Simulation summary

- tetragonal PrAgO (P4/nmm): hybrid DFT (HSE06) net magnetic moment μ 0.66 μ_B/atom
- cubic Hf3MoCN3 (Pm-3m): DFT-PBEsol net magnetic moment μ 0.11 μ_B/atom
- cubic ScCoPdIn (F-43m): DFT-PBEsol net magnetic moment μ 0.21 μ_B/atom
- tetragonal Cu2MnI4 (I-42m): HISS net magnetic moment μ 0.00 μ_B/atom
- Mg4Mn4Si3Ge (I4mm), +1.5% uniaxial strain along [110]: DFT (r2SCAN) (remark: not the ground state; doubtful: the cells may be in different spin or electronic states, so their differences needn't come from the stated change) net magnetic moment μ 1.06 μ_B/atom
- orthorhombic MnFe3Ni2Ge2 (Fmmm): DFT (r2SCAN) net magnetic moment μ 1.39 μ_B/atom
- tetragonal Sr3Cr2O6 (I4/mmm): hybrid DFT (HSE06) net magnetic moment μ 0.55 μ_B/atom
- cubic CrFeCoSn (F-43m): DFT-PBEsol net magnetic moment μ 0.75 μ_B/atom
- cubic ScTiMn4 (F-43m): DFT (r2SCAN) (remark: doubtful) net magnetic moment μ 0.58 μ_B/atom
- tau-MnAl (P4/mmm), ε = +1% along [100], all other strain components zero: r²SCAN+rVV10 net magnetic moment μ 1.35 μ_B/atom
- orthorhombic NbVMo2Se8 (Pmm2): DFT-PBEsol net magnetic moment μ 0.00 μ_B/atom
- rhombohedral RuAg4 (R-3m): rMS-RPBEl net magnetic moment μ 0.24 μ_B/atom
- tetragonal FePtSi2 (P4/mmm): DFT-PBEsol net magnetic moment μ 0.34 μ_B/atom
- Cs2MoF5 (P4/mmm), +1.5% biaxial strain in the (001) plane, other dimensions held: DFT-PBEsol (remark: not the ground state) net magnetic moment μ 0.38 μ_B/atom
- LaNiO2 (P4/mmm), -1.6% biaxial strain in the (001) plane: HSEsol (remark: doubtful) net magnetic moment μ 0.24 μ_B/atom
- orthorhombic CuGeO3 (Pmma), -1.5% uniaxial strain along [010]: TPSSh (remark: not the ground state) net magnetic moment μ 0.20 μ_B/atom
- hexagonal MnNiGa (P6_3/mmc): DFT-PBEsol net magnetic moment μ 1.05 μ_B/atom
- ilmenite-type NaMnCl3, (11-20) in-plane biaxial strain of -3%: r²SCAN+rVV10 net magnetic moment μ 1.00 μ_B/atom
- WMoIrCo (Pmmm), on the lattice of WMoIrPt: r²SCAN+rVV10 net magnetic moment μ 0.15 μ_B/atom
- L12 FeCu3 (Pm-3m): hybrid DFT (HSE06) (remark: not the ground state) net magnetic moment μ 0.79 μ_B/atom
- tetragonal Ca4Pt2FeNiN2 (I4/mmm), (001) in-plane biaxial strain of +1.6%: DFT-PBEsol net magnetic moment μ 0.12 μ_B/atom
- cubic CoNi7 (Fm-3m): BLYP net magnetic moment μ 0.74 μ_B/atom
- cubic Ti3Ru (Fm-3m): DFT (r2SCAN) net magnetic moment μ 0.72 μ_B/atom
- MnTiF6 (R-3): MVS net magnetic moment μ 0.62 μ_B/atom
- CaLaCeZn (I4/mmm): PBEsol+U net magnetic moment μ 0.31 μ_B/atom
- tetragonal Sr2Fe2OSe2F2 (I4/mmm), under 8 GPa: rVV10 net magnetic moment μ 0.76 μ_B/atom
- trigonal VWSe3Te (P3m1), lattice parameters set to TaWSe3Te values: r²SCAN+rVV10 net magnetic moment μ 0.17 μ_B/atom
- cubic Ni3AgN (Pm-3m), (001) in-plane biaxial strain of +1.5%: r²SCAN+rVV10 net magnetic moment μ 0.25 μ_B/atom
- rhombohedral BiFeO3 (R3c): PBEsol0 net magnetic moment μ 0.00 μ_B/atom [experiment: BiFeO3 (perovskite): saturation moment per atom 0.01 μB (in a saturating field, 5 K, weak ferromagnetism of canted antiferromagnet, epitaxial film, SQUID magnetometry)]
- trigonal Mn2RuC6As6 (P-31m): revTPSS net magnetic moment μ 0.67 μ_B/atom
- cubic MoCo3 (Pm-3m): hybrid DFT (HSE06) (remark: doubtful) net magnetic moment μ 0.32 μ_B/atom
- FePt3B2 (Fmm2), on the lattice of FeNi3B2: r²SCAN-L net magnetic moment μ 0.22 μ_B/atom